Computed values

With PBEsol on HSE06 geometries, we obtain for C on Al's site next to Ca on Al's site in α-Al2O3 (R-3c) (charge -1, spin 1/2, about C1 symmetry, nucleus: O with 1 C at 1.35 Å and 2 Al at 1.89 to 2.08 Å, 1.35 Å from the atom with the most spin) a ¹⁷O hyperfine coupling (Axx + Ayy + Azz)/3 of -35.9 MHz, an A_dip(¹⁷O) (A∥ = A_iso + 2A_dip) of -12.2 MHz, a ¹⁷O NQCC of -7.71 MHz and a net unpaired spin inside the atomic Voronoi polyhedron of 0.069 electrons. Calculations on the band of the antisymmetric C-H stretch of CH3 bonded to O (6 modes per cell) at the reacting site before the step O-H* + O-Hf(OMe)3* → (O)2Hf(OMe)2* + MeOH (earlier: Hf(OMe)4 monomer binds at O-H and loses OMe as MeOH) on OH-terminated amorphous SiO2 (4.1 OH nm⁻²) (1.5 nm² surface cell) with PBEsol (remark: one small patch, and a learned potential made the glass) yield an average length of the bonds undergoing the stretching vibration of 1.106 Å. With RPBE, we obtain for a 5-atom Al cluster on the bare RuAl(110) surface (not reacted with the substrate) (remark: the same calculation in r2SCAN+rVV10 missed its lab check; a larger cell may hold a lower, longer shape) a flat-lying to heaped or upright conversion energy of 0.85 eV. Calculations on the insertion RuOF4(g) + SiCl2(g) → RuO(SiCl2F)F3(g) with ωB97X-D3(BJ) (remark: a species has a lower, rearranged form) yield an entropy change of the reaction at 298 K and 1 bar of -154.0 J/(mol K) and a zero-point energy difference (products minus reactants) of 5.5 kJ mol⁻¹. Calculations on the W–Si complex (W_Hf–Si_Hf) in monoclinic HfO2 (P21/c, #14) (spin-polarized, total moment 0 μB at charge state +2 and 1 μB at charge state +1) with HSE06 (remark: the host also self-traps holes; such values missed their lab check) yield a luminescence band width at 0 K for capture of a hole by the defect with charge +1 of 0.53 eV. With ωB97X-D3(BJ), we obtain for the transition state of the gas-phase ligand exchange PtH2(CH3)Cp + SiH4 → PtH3Cp + SiH3CH3 (on the singlet surface) a d(Si–C) of the forming bond of 2.43 Å and a BO_Mayer(Si–C) of the forming bond of 0.47. Calculations on Ru on Si's site at the 90° Shockley partial in Si (Fd-3m) (Burgers vector 1/6⟨112⟩, line along ⟨110⟩, glide plane (111), core structure: glide set, with the double-period reconstruction, one defect per 15.4 Å of line) with r2SCAN (remark: this method missed its lab check) yield a binding energy to the dislocation (positive = attractive) at a Fermi level 0.07 eV above the VBM of 0.21 eV and a binding energy to the dislocation (positive = attractive) at a Fermi level 0.59 eV above the VBM of 0.45 eV. With r2SCAN+rVV10//rev-vdW-DF2, we obtain for HCOOH on Cp-precovered Ru(10-15) (1.8 Cp/nm²) (supercell area of 1.69 nm²) (remark: the same calculation in rev-vdW-DF2 missed its lab check on clean surfaces) a ΔE_ads (negative for stable adsorption) of -1.43 eV. With RPBE, we obtain for tungsten at the coincidence-lattice interface of iridium (111) with the nitrogen-terminated (0001) face of WC-type TaN (area per solute 1.02 nm², supercell with 16:13 surface cells, rotation angle 13.9°, in-plane strains in TaN of 2.7% and 2.7%) (remark: not checked against measurements; an idealized interface, with no sites tried inside the TaN) a minimum segregation energy over all sites, relative to a substitutional site in bulk Ir (negative if bound) of -0.24 eV. With r2SCAN+rVV10//rev-vdW-DF2, we obtain for H/WSi2(112) (tetragonal, Si termination, N precoverage 9.6 nm⁻²) (supercell area of 1.24 nm²) (remark: the same calculation in rev-vdW-DF2 missed its lab check on clean surfaces; the surface itself rearranges; the layer has a lower arrangement that the search missed; may include a further rebuilding of the surface) an E_form (ref. H2(g)) of -1.41 eV and a shift in adsorption energy vs. the clean surface (positive if weaker) of -0.72 eV. With harmonic transition-state theory on rev-vdW-DF2, we obtain for the loss of one Cl atom from adsorbed MoO2Cl2 to the Mo(110) surface, leaving MoO2Cl* and Cl*, at a CO precoverage of 7.1 per nm² (supercell area of 1.12 nm²) (remark: this method missed its lab check on clean surfaces' barriers; may be too fast, as any rise to the separated fragments isn't counted) a log₁₀ of the reaction probability per gas-surface collision at 300 °C, without blocking by the layer of 0.0. With HSE06 on r2SCAN geometries, we obtain for an O atom (bonded to 1 In and 3 Zn at 1.95 to 2.09 Å) in non-crystalline In–Ga–Zn oxide with [In]:[Ga]:[Zn] = 5:1:6 (defect-free, melt-quenched sample 7) (remark: such values missed their lab check; a learned potential made the glass) a nuclear quadrupole coupling constant C_Q of ¹⁷O of 1.86 MHz. Calculations on the insertion Nb(CH3)3Cl2(g) + SiF2(g) → Nb(SiF2CH3)(CH3)2Cl2(g) with r2SCAN-D4//ωB97X-D3(BJ) (remark: the same calculation in ωB97M-V missed its lab check on activation energies) yield a singlet TS enthalpy relative to isolated reactants (T = 298 K) of -6.7 kJ mol⁻¹. Calculations on the vanadium silicide VSi2 (P6222, #180) (C40 crystal, stretched in the [10-10] direction, cell otherwise free to relax) with r2SCAN yield a lateral strain normal to both the tensile axis and [-12-10] at 15% elongation of -2.2 %, a lateral strain normal to both the tensile axis and [-12-10] at 17.5% elongation of -2.8 % and a lateral strain normal to both the tensile axis and [-12-10] at 20% elongation of -3.5 %. With r2SCAN+rVV10 on rev-vdW-DF2 geometries, we obtain for an ordered monolayer of the amine C12H27N (R-NH2 → RNH2*, R = dodecyl) on bare Pt(111) (3.75 molecules per nm², 1 per cell) (remark: this kind of calculation missed its lab check; such changes were mostly too negative) an overlayer-induced change in work function ΔW of -3.20 eV. Calculations on rearranged fluorinated hex-La2O3(0001) with F, F-substituted at 2.5 O per nm² (2 F per O) (1.20 nm² supercell) with HSE06//r2SCAN+rVV10 (remark: a rebuilt layer, which a real surface needn't reach) yield a valence-band maximum (VBM) of the upper half-slab on the absolute vacuum scale of -7.28 eV and a conduction band edge of the slab's upper half on the absolute (vacuum) scale of -0.97 eV. Calculations on Al(CH3)2Cl(a) → Al(CH3)2(a) + Cl(a) on Al-terminated Al3Ta(110) predosed to a coverage of 8.6 C atoms/nm² (supercell area of 1.4 nm²) with harmonic transition-state theory on optB88-vdW//rev-vdW-DF2 (remark: the same calculation in rev-vdW-DF2 missed its lab check on clean surfaces' barriers; the layer has a lower arrangement that the search missed; the surface itself rearranges; may include a further rebuilding of the surface; further bonds break past the saddle) yield a log₁₀ of the reaction probability per gas-surface collision at 300 °C, without blocking by the layer of 0.0. Calculations on the reaction O-H* + SiH2I2 → O-SiH2I* + HI (first ligand exchange) on a-InGaZnO4 at a surface coverage of 6.9 OH/nm² (cell area 1.16 nm²) with RPBE//r2SCAN+rVV10 (remark: not checked against measurements; one patch of a glass that a learned potential made) yield an energy of adsorption of the unreacted species (exothermic taken as negative) of 0.19 eV, a reaction energy after byproduct desorption, relative to the separated reactants of -0.37 eV, an energy change on going from infinitely separated reactants to surface-bound products, before any desorb of 0.00 eV and a volatile by-product desorption energy of -0.37 eV. Calculations on wurtzite ZnO doped with Sc (8.33% of cation sites), charge-compensated by cation vacancies (4.17% of cation sites) (single-domain, fully relaxed Zn42Sc4O48 supercell, one special quasi-random structure) with r2SCAN+rVV10 yield a clamped-ion elastic modulus C33 of 284 GPa. With G0W0@ωB97X-D3(BJ)//ωB97X-D3(BJ), we obtain for gaseous PtF (name: platinum monofluoride) (remark: not checked against measurements) a binding energy of occupied level 7, counted from the highest, with levels of like energy grouped of 14.4 eV, a binding energy of occupied level 8, counted from the highest, with levels of like energy grouped of 14.8 eV and a binding energy of occupied level 9, counted from the highest, with levels of like energy grouped of 34.1 eV. With PBEsol on r2SCAN geometries, we obtain for Ir_i in amorphous CaMgSi2O6 (midgap Fermi level) (remark: not checked against measurements; a learned potential made the glass) a q of the most stable charge state of 1 e. With PBEsol on HSE06 geometries, we obtain for Os on Ga's site in wurtzite GaN (P63mc) (charge 0, spin 1/2, about Cs symmetry, nucleus: Os with 4 N at 1.98 to 2.07 Å, part of the defect and with the most spin) (remark: transition-metal guests' couplings missed their lab check; much of the isotropic part may be the PAW potential's error; the PAW potential made test molecules' isotropic parts too large; the orbital term is left out, and may be large; the isotropic part lacks core polarization) an isotropic hyperfine interaction constant for the osmium-189 nucleus of 129 MHz. With ωB97M-V//ωB97X-D3(BJ), we obtain for the gas-phase dissociative ionization e⁻ + NiMe2(cod) → NiMe(cod)⁺ + CH3 + 2 e⁻ (cod: 1,5-cyclooctadiene) (remark: not checked against measurements; a ground state's spin is unsure) a thermochemical threshold at 0 K of 8.17 eV. With HSE06, we obtain for Zr_Mo with adjacent adsorbed H in monolayer 2H-MoSe2 without substrate (remark: the same atoms are lower as another defect; such sites, shapes and spins missed their lab check) a Bader net charge on zirconium in charge state 0 of 1.77 e, a distance from H to the nearest Se atom, charge state q = 0 of 1.57 Å, a Bader net charge on hydrogen in charge state 0 of -0.09 e, a total spin magnetization for charge state -1 of 0.0 μ_B, a distance from Zr to the nearest H atom, charge state q = -1 of 2.05 Å and a Bader net charge on zirconium in charge state -1 of 1.75 e. Calculations on the reaction I* + H* → HI(g) (recombinative desorption) at neighbouring atoms of two dimers in one row (Si-I and Ge-H) on otherwise pristine Si(001)(2×1) (cell area 2.36 nm²) with HSE06-D3(BJ)//r2SCAN+rVV10 (remark: its k-points omit Γ, so the gap may be too wide) yield a calculated HOMO–LUMO gap of the thin slab before reaction (including surface states) of 0.94 eV, a position of the slab's highest filled level on the vacuum scale prior to the reaction step of -5.44 eV and an energy of the slab's lowest unoccupied state relative to the vacuum level before reaction of -4.50 eV. With r2SCAN ΔSCF on r2SCAN+rVV10 geometries, we obtain for a Zn atom (in C2H5Zn; bonded to C, and to Ge of the surface) of the adsorbed product of the step Ge-H* + ZnEt2 → Ge-ZnEt* + C2H6 on dimerized Ge(100) (2×1) with a monolayer of H, one on each dimer atom (adsorbate coverage of 0.78 per nm²) (remark: not checked against measurements; the product may have lower forms) a Zn 2p3/2 BE shift referenced to Zn bonded to 2 C in the free diethylzinc molecule of -1.36 eV, an initial-state part of the Zn 2p3/2 shift (relative to Zn bonded to 2 C in gaseous ZnEt2) of 0.74 eV and a final-state (screening) part of the Zn 2p3/2 shift (relative to Zn bonded to 2 C in gaseous ZnEt2) of -2.10 eV. With rev-vdW-DF2, we obtain for the reaction Cu(P(CH3)3)(Cp)* → Cu(Cp)* + P(CH3)3* on Al-terminated θ-CuAl2(001) precovered with 2.7 CH3CH(CH2)CH3 per nm² (supercell area of 1.83 nm²) (remark: the surface itself rearranges; the layer rearranges into a higher form than its reference, and a lower one may exist; the search may have missed a lower arrangement of the layer) a copper-phosphorus distance in the activated complex (bond being broken) of 2.84 Å, a magnitude of the TS imaginary frequency with the slab atoms held fixed of 47 1/cm, a net charge on the adsorbate at the saddle point (Bader partitioning) of -2.21 e and a ΔE_ZPE‡ for the forward reaction of -0.02 eV. Calculations on a substitutional Cu impurity at the Zr site (Cu_Zr) in monoclinic ZrO2 (spin-polarized, total moment 0 μB at charge state -1 and 1 μB at charge state -2) with HISS (remark: the spin is unsure; such values missed their lab check) yield a relaxation energy in charge state -1, from the equilibrium geometry of charge state -2 of 1.26 eV, a Huang–Rhys factor S for relaxation in charge state -1 from the geometry of charge state -2 of 25, an energy of the effective phonon mode at charge -1, 1D configuration coordinate for the -1/-2 transition of 45 meV, a relaxation energy in charge state -2, from the equilibrium geometry of charge state -1 of 1.32 eV, a Huang–Rhys factor S for relaxation in charge state -2 from the geometry of charge state -1 of 29 and an energy of the effective phonon mode at charge -2, 1D configuration coordinate for the -1/-2 transition of 41 meV. With HSE06 on r2SCAN geometries, we obtain for an In atom (neighbours O at 2.07, 2.07, 2.13, 2.17 and 2.18 Å; nearest metal Ga at 3.14 Å; 2.66 Å from the defect) at interstitial H (charge +1; as a hydroxyl; nearest metals In at 2.7 Å, In at 2.7 Å, In at 2.8 Å, Ga at 3.0 Å and Ga at 3.4 Å) in amorphous ternary oxide containing indium and gallium in a mole ratio of 1 to 1 (remark: such values missed their lab check, which had only other elements; a learned potential made the glass; the sign means little, as η is near 1) a C_Q (e²qQ/h) of ¹¹⁵In of 72 MHz and an asymmetry ηQ of the quadrupole coupling tensor of 0.92. Calculations on the reaction Si3H8* → SiH3SiH2SiH2* + H* on Si-terminated MnP-type RhSi(011) (axes b < a < c) with harmonic transition-state theory on RPBE//rev-vdW-DF2 (remark: it probably has a faster way to split) yield a base-10 logarithm of the per-site reverse rate constant in s⁻¹ at 300 °C and unit coverages of 4.0 and a log10 of the reaction probability per gas-surface collision at 300 °C of -7.7. Calculations on 6-atom Sb nucleus on a Rh(111) substrate (lowest-energy non-flat-lying structure) with PBEsol yield a smallest Sb-Sb separation within the cluster of 2.69 Å, a nearest-neighbor distance to a surface Rh atom of 2.51 Å, a net Bader charge of the cluster of 1.50 e, a net spin magnetisation of the cluster by Hirshfeld partitioning of 0.0 μ_B and an adhesion energy from a single-point free-cluster reference at the supported geometry (positive if bound) of 11.15 eV. Calculations on In dissolved interstitially in a-SiCN:H with 21% H (charge state +2, EF at midgap, averaged over the lowest-energy site of each cell) with r2SCAN (remark: not checked against measurements; the glass is a bond-switching model; the guest binds to a flaw of the glass in some cells; the glass settled further in some cells; charge or spin leaves the guest in some cells) yield a formation energy in the In-rich limit (bulk In reference) of 3.17 eV and a solution energy relative to a free In atom of 0.78 eV.